Computed values

HSE06+D3 predicts that Na₂MgSi (space group F4̄3m) has a net spin moment of 0.00 μ_B/atom.